When the saddle point for gas-phase formation of Rh(SiClF$_2$)(CO)$_2$ from RhCl(CO)$_2$ and SiF$_2$ by insertion (singlet path, step 2 of 2) is calculated with ωB97X-D3(BJ), the rhodium–chlorine distance for the bond that the reaction cleaves is 2.87 Å, the Mayer bond order for the rhodium–chlorine bond that undergoes cleavage in the reaction is 0.21, the distance between the Rh and Si atoms that become bonded in the reaction is 2.18 Å, the Rh-Si MBO (bond formed on reaction) is 1.14, the distance between the Si and Cl atoms that become bonded in the reaction is 2.08 Å and the Si-Cl MBO (bond formed on reaction) is 1.02.

When thermal (plasma-free) ALD of Mo on Mo(110), Mo(CH2CHCHCH2)3 + (CH3)2NNH2 chemistry (doses: 10 Pa for 2 s then 100 Pa for 10 s, with 5 s purges) is calculated with a mean-field microkinetic model on optB88-vdW//rev-vdW-DF2 (worse than guessing on published processes) (remark: this model missed its lab check; the precursor already loosens a ligand as it lands; the model has no sink for the precursor's carbon, so any that stays limits growth; no growth of Mo, with solid C favoured; that may be false, as this functional puts deposition too far uphill), the net Mo deposition per ALD cycle at 100 °C is 0.00 atoms/nm², the net Mo deposition per ALD cycle at 200 °C is 0.00 atoms/nm², the net Mo deposition per ALD cycle at 300 °C is 0.00 atoms/nm² and the net Mo deposition per ALD cycle at 400 °C is 0.00 atoms/nm².

We ran DD-PBE0 on HSE06 geometries on interstitial Ti in β-Si3N4 (P63/m) (charge 0, spin 1, about Ci symmetry, nucleus: Si with 4 N at 1.72 to 1.76 Å, 2.8 Å from the atom with the most spin, mean of 2 alike) (remark: this charge is never the stable one) and found that its spin density integrated over the atom's Voronoi cell is 0.028 electrons.

When a Hf atom (bonded to 7 O at 1.98 to 2.21 Å; 5.9 Å into the amorphous HfO2 from the interface) in a stack of HfO2 on In-terminated InAs(001) is calculated with HSE06 ΔSCF (remark: atoms' shifts narrowly missed their lab check; one small model of the interface; the frozen core made Hf's shifts 21% too large in test molecules), the Hf 4f XPS peak shift towards higher binding energy from the average position inside the amorphous HfO$_2$ is 0.01 eV.

When the gas-phase reaction RhCp(CO)(PH3) → RhCp(CO) + PH3 is calculated with a collision-limit estimate on ωB97M-V//PBE0-D3(BJ) (remark: not checked against measurements; a ground state's spin is unsure), the upper bound on log10(k∞/s⁻¹) at 200 °C is -2.8, the upper bound on log10(k∞/s⁻¹) at 300 °C is 0.8 and the upper bound on log10(k∞/s⁻¹) at 400 °C is 3.4.

We ran one-shot HSE06 on r2SCAN+rVV10 orbitals and geometries on a free-standing (111) slab of nonpolar orthorhombic (Pbcn) HfO$_2$ with 4 cation layers (indexed on a 4.9 × 5.7 × 5.2 Å cell, bare) (remark: not checked against measurements; it may have no barrier to the lower form; only metastable; the k-mesh can miss a band edge) and found that its electron affinity E$_{vac}$ − E$_C$ (bulk E$_C$, avg. of both faces) is 2.00 eV.

We ran r2SCAN+rVV10 on the In_6 cluster on α-Al$_2$O$_3$(0001) hydroxylated with 15.3 bridging OH per nm² (unreacted with the surface) (remark: this method missed its lab check; the flat form isn't level) and found that its energy of the heaped or upright form less the flat-lying form is -0.05 eV.

We ran transition-state theory with Eckart tunneling on PBE0-D3(BJ)//ωB97X-D3(BJ) on the gas-phase reaction Al(CH3CH(CH3)O)(CH3)2 + SiH(OSiH3)3 → Al(Si(OSiH3)3)(CH3)2 + CH3CH(CH3)OH (second reactant: a molecular model of a hydride; surface modeled: silica) (remark: not checked against measurements; another of the model's groups binds in the highest saddle, which may lie too low) and found that its log₁₀ of the second-order rate constant (cm³ molecule⁻¹ s⁻¹) in the infinite-pressure limit at 100 °C is -31.4, its log₁₀ of the second-order rate constant (cm³ molecule⁻¹ s⁻¹) in the infinite-pressure limit at 200 °C is -28.2, its log₁₀ of the second-order rate constant (cm³ molecule⁻¹ s⁻¹) in the infinite-pressure limit at 300 °C is -26.1 and its log₁₀ of the second-order rate constant (cm³ molecule⁻¹ s⁻¹) in the infinite-pressure limit at 400 °C is -24.6.

When an isolated Cu adatom on Ru(0001) under 3% biaxial compressive strain is calculated with transition-state theory on RPBE with r2SCAN+rVV10's prefactor (remark: not checked against measurements), the surface-diffusion hop rate per path, lowest-barrier direction, 25 °C is 6.5e+10 s⁻¹.

We ran r2SCAN+rVV10 on the etch reaction Ag(s) + HI(g) + PMe3(g) → AgI(PMe3)(g) + 0.5 H2(g) of bulk Ag (Fm-3m) and found that its energy change of the overall reaction per etched atom is -0.45 eV.

When an O atom (bonded to 1 Ga and 3 Zn; to 1 Ga and 2 Zn without the defect; 2.69 Å from the defect) at an O vacancy (charge 0; the missing O was bonded to 1 In, 1 Ga and 1 Zn; nearest metals Zn at 1.5 Å, Ga at 1.6 Å, In at 2.5 Å, Ga at 3.1 Å and Ga at 3.1 Å) in amorphous In-Ga-Zn-O (In:Ga:Zn = 1:3:2) is calculated with HSE06 on r2SCAN geometries (remark: such values missed their lab check; a learned potential made the glass), the ¹⁷O QCC (C_Q) is 3.41 MHz.

We ran LAK on r2SCAN geometries on an O atom (bonded to 1 In and 3 Zn; 2.76 Å from the defect) at interstitial H (charge -1; as H on metal; nearest metals Zn at 1.7 Å, Zn at 1.7 Å, In at 2.8 Å, Ga at 3.0 Å and Zn at 3.4 Å) in amorphous In-Ga-Zn-O (In:Ga:Zn = 1:1:4) (remark: such values missed their lab check; a learned potential made the glass; usually not the lowest form at this charge) and found that its ¹⁷O QCC (C_Q) is 1.89 MHz.

When the H–N pair (neutral atoms, isolated) (lowest electronic state found, relative to the separate atoms) is calculated with scalar-relativistic PBE0 (remark: not checked against measurements), the interatomic potential energy U(r) at r = 0.05 Å is 1540.1 eV, the interatomic potential energy U(r) at r = 0.07 Å is 1000.4 eV, the interatomic potential energy U(r) at r = 0.1 Å is 616.5 eV, the interatomic potential energy U(r) at r = 0.125 Å is 447.8 eV, the interatomic potential energy U(r) at r = 0.15 Å is 340.4 eV and the interatomic potential energy U(r) at r = 0.2 Å is 212.7 eV.

When migration of the Li interstitial in monoclinic ordered Hf$_{0.5}$Zr$_{0.5}$O$_2$ (Pc) (an ordered alloy, path: the lowest for long-range travel along one line, charge +1) is calculated with DFT-HSE06 (remark: not checked against measurements), the migration energy barrier is 1.20 eV.

When a freestanding (110)-oriented tetragonal ZrO$_2$ (P42/nmc) thin film with a thickness of 4 cation layers (indexed on a 3.6 × 3.6 × 5.2 Å cell, with 2 H2O taken up on each face per 26 Å² cell) is calculated with r2SCAN on r2SCAN+rVV10 geometries (remark: not checked against measurements; sensitive to the arrangement of H), the magnitude of the vacuum-level step across the film is 0.01 eV.

When the etch step (*Si)SiCl3 + Cl2(g) → *SiCl + SiCl4(g) (Cl2 breaking the last Si-Si back bond; once the site has reacted with 2 Cl2; Ge in place of one of the site's Si neighbours) on Si(100)-(2×1), with one Cl on each dimer atom (1.18 nm² cell) is calculated with ωB97M-V//r2SCAN+rVV10 (remark: not checked against measurements; includes the strain of a crowded layer), the reaction energy ΔE = E(separated products) − E(separated reactants) is -4.28 eV.

We ran optB88-vdW//rev-vdW-DF2 on the reaction Cu(acac)2* → Cu(acac)* + acac* on Al-terminated θ-CuAl2(001) precovered with 5.5 CH3 per nm² (1.83 nm² cell, acac: acetylacetonate) (remark: the same calculation in rev-vdW-DF2 missed its lab check on clean surfaces' barriers; the saddle has no imaginary mode on a rigid slab; the surface itself rearranges; the layer rearranges into a higher form than its reference, and a lower one may exist; the clean surface's value is doubtful; it binds differently on the clean surface) and found that its ΔE$_a$,app (covered − clean), with gas-phase reference states is 1.31 eV.

When CH$_3$N(C)CH$_2$* + O* -> CH$_3$N(C)CH* + OH* on W (110) is calculated with r2SCAN+rVV10//rev-vdW-DF2 (remark: the same calculation in rev-vdW-DF2 missed its lab check), the activation energy relative to the separately adsorbed reactants is 1.52 eV.

When the reaction O-H* + GeH4 → O-GeH3* + H2 on dried amorphous SiO$_2$ with 1.4 × 10¹⁴ free OH/cm² and strained, exposed surface Si (1.45 nm² cell) is calculated with optB88-vdW//r2SCAN+rVV10 (remark: not checked against measurements; one patch of a glass that a learned potential made; the slab has a lower form), the ΔE$_r$ for forming the adsorbed products from the non-interacting reactants is -0.48 eV, the net reaction energy with reactants and products at infinite separation is -0.43 eV and the by-product desorption energy is 0.05 eV.

We ran LAK + Landauer transport on Si at the Σ3(112)[1-10] symmetric tilt GB in fcc Cu (substituting for Cu, 6.39 solute atoms per nm²) (remark: the same calculation in r2SCAN missed its lab check on pure metals' clean boundaries; may not be converged) and found that its segregation-induced change in GB specific resistance is 0.341 fΩ m², its Sharvin-corrected specific resistance is 0.450 fΩ m², its mean electron reflection probability is 33.6 % and its specific Landauer conductance (per unit area) is 0.7468 ×10¹⁵ S/m².

When a Zn atom (bonded to 4 O; 2.60 Å from the defect) at interstitial H (charge +1; as a hydroxyl; nearest metals Zn at 2.6 Å, Zn at 2.6 Å, In at 2.8 Å, In at 2.9 Å and Ga at 3.2 Å) in InGaZnO$_4$ in a low-density amorphous state at 5.24 g/cm³ is calculated with LAK on r2SCAN geometries (remark: such values missed their lab check; a learned potential made the glass), the electric quadrupole interaction constant C_Q(⁶⁷Zn) is -18.8 MHz.

We ran CCSD(T)//ωB97X-D3(BJ) on the gas-phase dissociation SnO(OH)2 → SnO(OH) + OH (remark: not checked against measurements) and found that its bond dissociation energy D_0 is 3.13 eV.

When the elementary step cyclo[CCH$_2$CH$_2$CHCCH$_2$CH$_2$CH]* + O* -> cyclo[CCH$_2$CH$_2$CHCCHCH$_2$CH]* + OH* on the Ir(111) surface is calculated with harmonic transition-state theory on r2SCAN+rVV10//rev-vdW-DF2 (remark: the same calculation in rev-vdW-DF2 missed its lab check on barriers), the 200 °C forward rate constant per site at unit coverages, log10(k/s⁻¹) is 0.8, the 300 °C forward rate constant per site at unit coverages, log10(k/s⁻¹) is 2.9, the 400 °C forward rate constant per site at unit coverages, log10(k/s⁻¹) is 4.5 and the log10 of the site-normalized backward rate constant in s⁻¹ at unit coverages, 300 °C is 1.6.

We ran ωB97X-D3(BJ) on gaseous Sb(vinyl)Cl2⁻ (doublet, anion of: dichloro(vinyl)antimony) and found that its net atomic charge of antimony in the Hirshfeld scheme is 0.17 e, its total Hirshfeld charge on the vinyl (C2H3) moiety is -0.26 e, its least positive Hirshfeld partial charge among the chlorine atoms is -0.47 e, its maximum Cl partial atomic charge (Hirshfeld) is -0.43 e, its Hirshfeld spin population on the Sb atom is 0.79 and its Hirshfeld spin density on the vinyl ligand is 0.11.